Formula, System, Theory, Remark, Result
the reaction CH2C* + O* → CHC* + OH* on Ir(100), -, r²SCAN+rVV10//rev-vdW-DF2, not checked against measurements, reaction energy with each species adsorbed separately -0.45 eV
the reaction Ni(acac)2* → Ni(CH3C(O)CHC(CH2)O)(acac)* + H* on Ni/Si-terminated NiSi(010) (axes b < a < c), acac: acetylacetonate, rev-vdW-DF2, "the barrier may be far too high, as the path may not begin at the reactant's lowest pose", "TS C···H distance (bond cleavage) 1.53 angstrom; ν_imag of the transition state (magnitude, slab frozen) 780 cm-1; net Bader charge of the adsorbate at the transition state -2.05 e; zero-point vibrational energy correction to the forward reaction barrier -0.16 eV"
interstitial O near the interface of amorphous HfO2 on amorphous In2O3, "1.1 Å into the amorphous In2O3 from interface 2, bonded to 2 In + 1 O at charge +2, bonded to 1 Hf + 3 In at charge -2", HSE06, one site in one model; the defect moves or rebonds away from this site, "net spin moment of the cell at charge 0 0.00 μB; nearest-neighbor distance of the O atom, to In, charge state 0 2.059 angstrom; IAO partial charge on O (charge state 0) -0.81 e"
"SiH3Cl on the Si-terminated RhSi(011) surface (MnP type, axes b < a < c) with a precoverage of 12.6 Si per nm²", 1.58 nm² cell, rev-vdW-DF2, this method missed its lab check on clean surfaces; the search may have missed a lower arrangement of the layer, adsorbate binding energy (negative = attractive) -0.35 eV
"HCl/m-ZrO2(-111) at a coverage of 1.5 HCl per nm², starting from the clean surface", 1.33 nm² cell, RPBE//r²SCAN+rVV10, -, "modification-induced vacuum level shift, measured against the potential deep inside the slab 0.21 eV"
α-cristobalite SiO2(101) surface with 4.9 single silanol groups/nm², "reaction O-H* + GeCl4 + pyridine → O-GeCl3* + pyridine·HCl (first ligand exchange), 1.63 nm² cell", HSE06-D3(BJ)//r²SCAN+rVV10, not checked against measurements, "pre-reaction co-adsorption energy of both molecules, negative if bound -1.48 eV; energy of the separated products relative to the separated reactants -0.43 eV; reaction energy from separated reactants to separated products at the most favorable site found -0.60 eV; reaction energy ΔE from non-interacting reactants to adsorbed products, desorption not included -1.78 eV; energy change on desorption of the product molecule (adsorbed → gas) 1.35 eV"
a single C adatom on bare GaAs(110), -, rev-vdW-DF2, "not checked against measurements; the adatom is metastable, as it's lower once it enters or rearranges the surface", atomic adsorption energy with respect to the isolated atom (negative means binding) -4.174 eV
"Si0.5Ge0.5(100) with all dimers as OH–Si–Ge–H, alternating in orientation along the row", "N atom (in C11H24N3Zr; bonded to H, 2 C and Zr) of reacted ZrCp(NMe2)3 (turned into C11H24N3Zr (with H from the slab, on O)), coverage 0.82 per nm²", r²SCAN ΔSCF on r²SCAN+rVV10 geometries, "its lab check passed, but had no case like this; one random arrangement of the alloy; other products may be lower", "N 1s core ionization energy (relative to the vacuum level of the surface with no adsorbate, calibrated using one experimental peak) 404.45 eV"